First-principles data

tetragonal HfO2:Al,V (P42/nmc, 6.25% Al and 6.25% V relative to all cations), stress-free, one quasi-random Hf28Al2V2O64 cell / r²SCAN+rVV10 (remark: the tetragonal cell is distorted, and is tetragonal only on average) / effective coordination number of O: 2.9 / mean O bond length: 2.058 Å
monoclinic HfO2 in P21/c, As atom occupying an O lattice site, on the O site with 3 Hf neighbours at a mean 2.08 Å, net spin 0 μB at charge +5 and 1 μB at charge +4, in a metastable form at charge +4 / HSE06 + one-dimensional multiphonon theory (remark: it has rearranged away from the named sites; one charge is never the lowest (negative U); the host also self-traps holes; the repulsion is overstated; such values missed their lab check badly, and real capture can be far faster) / σp(T = 300 K) for direct multiphonon capture of a hole at a defect of charge +4: 8.7e-24 cm² / σp(T = 450 K) for direct multiphonon capture of a hole at a defect of charge +4: 2.2e-22 cm² / hole capture coefficient Cp at 300 K by direct multiphonon capture, initial charge state +4: 5.7e-17 cm³/s / local Arrhenius activation energy of the cross-section for capturing a hole at charge +4, near 300 K: 0.22 eV
gas-phase reaction Ru(tmm)(CO)2 + Si(NH2)(OSiH3)3 → RuH(NHSi(OSiH3)3)(tmm)(CO)2, second reactant: a molecular model of an amino group on oxide; surface modeled: silicon oxynitride; tmm: trimethylenemethane / PW6B95-D3(BJ)//ωB97X-D3(BJ) (remark: not checked against measurements) / activation enthalpy ΔH‡ at 298 K for the triplet pathway from isolated reactants: 208.3 kJ mol⁻¹
AlCl3 adsorbed on Al/Sc-terminated Al3Sc(111) / optB88-vdW//rev-vdW-DF2 (remark: the same calculation in rev-vdW-DF2 missed its lab check on binding energies) / ΔG_ads (harmonic approximation, 200 °C, 10 Pa): -0.64 eV / ΔG_ads (harmonic approximation, 300 °C, 10 Pa): -0.41 eV / ΔG_ads (harmonic approximation, 400 °C, 10 Pa): -0.17 eV